{"formula": "low-density a-InGaZnO4 (ρ = 4.75 g/cm³)", "case": "H atom (of a hydroxyl; nearest O at 0.972 and 2.32 Å; its O has Zn at 1.91 Å (which has 3 O), Ga at 1.95 Å (4 O)) at interstitial H (charge +1; as a hydroxyl; nearest metals Zn at 2.4 Å, Ga at 2.5 Å, Zn at 2.7 Å, Zn at 3.3 Å and Zn at 3.3 Å)", "xc": "LAK on r2SCAN geometries", "remark": "such values missed their lab check, which had only other elements; a learned potential made the glass; includes a lasting rearrangement of the glass", "quadrupole coupling C_Q of ²H [MHz]": 0.280, "field-gradient asymmetry η": 0.07}
{"formula": "intermediate in the aqueous cleavage of the Si-O bond of Si(CH3)(OH)2-OSi(OH)3 (a cluster model of a low-k organosilicate) by HF", "case": "3 further explicit waters, etchant at 1 mol/L, associative path; at this point: adduct", "xc": "ωB97M-V/SMD//B3LYP-D4", "Si-O Wiberg bond order (bond to the leaving group)": 0.49, "intrinsic atomic orbital charge on the central Si [e]": 1.83, "intrinsic atomic orbital charge on the leaving O [e]": -1.03, "Si-F Wiberg bond order (new bond)": 0.46}
{"formula": "hydroxylated α-cristobalite SiO2(101) with 4.9 single silanols per nm²", "case": "reaction Zr-O-H* + Hf(NMe2)4 → Zr-O-Hf(NMe2)3* + HNMe2 (next cycle's ligand exchange; following O-H* + ZrCl4 → O-ZrCl3* + HCl and then O-ZrCl3* + H2O → O-ZrCl2(OH)* + HCl and then O-ZrCl2(OH)* + H2O → O-ZrCl(OH)2* + HCl and then O-ZrCl(OH)2* + H2O → O-Zr(OH)3* + HCl; the grafted Zr is bonded to one O and one OH of the surface), 1.63 nm² simulation cell", "xc": "ωB97M-V//r2SCAN+rVV10", "remark": "r2SCAN+rVV10 missed its lab check on barriers; a lower path may exist", "activation barrier (from the adsorbed state) [eV]": 0.27, "transition-state energy (relative to the separated reactants) [eV]": -1.95, "reverse barrier (from the adsorbed products) [eV]": 1.12, "overall barrier (largest rise from any state to a later one, desorption included) [eV]": 1.58}
{"formula": "solid In(C9H19N2)2Cl (C9H19N2 has SMILES CCC(=NC(C)C)[N-]C(C)C)", "case": "C2/c molecular solid, 2 f.u. in each primitive cell, hypothetical packing borrowed from the analogous aluminum compound", "xc": "rev-vdW-DF2", "mean In-Cl bond length [Å]": 2.428, "mean In-N bond length [Å]": 2.227, "shortest intermolecular Cl-H contact [Å]": 2.68, "shortest intermolecular C-H contact [Å]": 2.71, "shortest intermolecular H-H contact [Å]": 2.25, "shortest intermolecular In-C contact [Å]": 4.33}